{"compound": "intermetallic CoPd₆Zn", "space_group": "P4/mmm, no. 123", "system": "neutral Co vacancy (V_Co), 32-site supercell", "method": "DFT (r2SCAN)", "density of states within about 0.4 eV of the Fermi energy [states/eV per atom]": 0.890, "degree of spin polarisation around EF [%]": -21.78, "net spin magnetization integrated over the cell [μ_B]": 11.29, "maximum atom-resolved spin moment [μ_B]": 2.308}
{"compound": "ordered ScSe₀.₅S₀.₅", "space_group": "R3m, no. 160", "system": "neutral Sc vacancy (V_Sc) (site 2 of 2), 52-site supercell", "method": "AM05", "remark": "doubtful: the average over energy may be far from the value at the Fermi level itself, and can even change the other way", "density of states within about 0.4 eV of the Fermi energy [states/eV per atom]": 0.359}